First-principles data

Formula	Space group	Case	Theory	Result
YNi3Si2 (yttrium nickel silicide)	P6/mmm, no. 191	-	AM05	density of states within about 0.2 eV of the Fermi energy 0.774 states/eV per atom
TaNbCN	R-3m, no. 166	+3.6% strain applied along the [0001] axis	PBEsol	density of states within about 0.2 eV of the Fermi energy 0.310 states/eV per atom; strain energy per atom 16.63 meV atom⁻¹; uniaxial stress σ (positive in tension) 13.86 GPa
Ce-La-Cd-Pb compound CeLaCd3Pb3	P-4m2, no. 115	-	PBEsol	density of states within about 0.2 eV of the Fermi energy 1.287 states/eV per atom
Ru-Ir-Ni-Al compound RuIrNi2Al4	Pmm2, no. 25	(001) biaxial strain, ε_∥ = +2.25%, ε_⊥ = 0	r2SCAN	density of states within about 0.2 eV of the Fermi energy 0.425 states/eV per atom; strain energy per atom 18.26 meV atom⁻¹; ⟨σ_∥⟩ (tension positive) 9.835 GPa
Fe-Ni compound Fe2Ni	Immm, no. 71	(010) biaxial strain, ε = +2%	AM05	density of states within about 0.2 eV of the Fermi energy 0.864 states/eV per atom; average band velocity magnitude at E_F 2.994 10⁵ m/s; near-E_F spin polarization -62.46 %; highest spin moment of any atom 2.560 μB
AgCu2	Cmcm	+1.5% shear strain between [100] and [010]	r2SCAN	density of states within about 0.2 eV of the Fermi energy 0.292 states/eV per atom; strain energy per atom 0.583 meV atom⁻¹; τ 0.901 GPa
CrCu3Te4 (chromium copper telluride)	P-43m, no. 215	-	MGGAC	density of states within about 0.2 eV of the Fermi energy 0.418 states/eV per atom; near-E_F spin polarization 24.75 %; highest spin moment of any atom 2.664 μB
La-Ni compound La2Ni3	Cmce, no. 64	+1% strain applied along the [001] axis	r2SCAN	density of states within about 0.2 eV of the Fermi energy 0.812 states/eV per atom; strain energy per atom 0.221 meV atom⁻¹; uniaxial stress σ (positive in tension) 0.337 GPa
Fe-Pt-Ni compound Fe2Pt2Ni3	Cmmm, no. 65	+1% strain along the [100] axis, no transverse cell relaxation	PBEsol	density of states within about 0.2 eV of the Fermi energy 1.133 states/eV per atom; near-E_F spin polarization -55.40 %; highest spin moment of any atom 2.645 μB; strain energy per atom 0.880 meV atom⁻¹; uniaxial stress σ (positive in tension) 3.330 GPa
MnPdN2 (manganese palladium nitride)	I-42d, no. 122	-3.6% strain applied along the [100] axis	LAK	density of states within about 0.2 eV of the Fermi energy 0.719 states/eV per atom
TiCo2IrSi5 (titanium cobalt iridium silicide)	P3m1, no. 156	(0001) biaxial strain, ε = +0.5%	LDA	density of states within about 0.2 eV of the Fermi energy 0.546 states/eV per atom
TaTi2S2Se4	Cm, no. 8	at the lattice parameters of TaSn2S2Se4	r2SCAN+D3(BJ)	density of states within about 0.2 eV of the Fermi energy 0.458 states/eV per atom; near-E_F spin polarization 97.42 %; highest spin moment of any atom 0.421 μB